Formula & Space group & Case & Method & Remark & Substitutional energy [eV] \\
\hline
damiaoite (PtIn$_{2}$) & - & Ta substituting for Pt, 1 out of 8 & optB88-vdW & doubtful: it includes the strain energy of another functional's geometry & 3.72 \\
Ta$_{3}$TeI$_{7}$ & No. 186 & Se substituting for I (site 2 of 3), 1 out of 28 & MACE-MPA-0+D3(BJ) (machine-learned potential) & - & -0.05 \\
Ga2AlAs3 & C2221 & Zn substituting for Ga (site 1 of 2), 1 in 8 & DFT-HSE06 & doubtful: it includes the strain energy of another functional's geometry & 1.15 \\
HP-clinoenstatite magnesium metasilicate & - & C substituting for O (4-fold site), 1 out of 24 & DFT-PBEsol & - & 9.26 \\
Sc7Cl12 & R-3 & Y substituting for Sc (6-fold site), 1 in 14 & DFT-r2SCAN & - & -0.24 \\
Pt$_{3}$Al & No. 140 & Cu substituting for Al, 1 out of 8 & DFT-HSE06 & - & 3.13 \\
MgRh$_{4}$ZnGa$_{2}$ & No. 123 & Hg substituting for Zn, 1 out of 4 & DFT-r2SCAN & doubtful & 1.88 \\
Ni$_{2}$SnAs & No. 59 & Ge substituting for Sn, 1 out of 8 & SevenNet-l3i5 (machine-learned potential) & - & 0.19 \\
Y2GeMoO8 & I-4 & Si substituting for Ge, 1 in 4 & r2SCAN+D3(BJ) & - & -3.21 \\
6R-tantalum diselenide & - & Si substituting for Se (site 3 of 4), 1 out of 16 & PET-MAD-S 1.6 (machine-learned potential) & doubtful: it includes the strain energy of another functional's geometry & 2.79 \\
Mo$_{5}$B$_{2}$P & No. 69 & C substituting for B, 1 out of 8 & PET-OMAD-S (machine-learned potential) & - & 1.63 \\
Nb$_{6}$VPd & No. 139 & Pt substituting for Pd, 1 out of 4 & optB88-vdW & doubtful: it includes the strain energy of another functional's geometry & -0.97 \\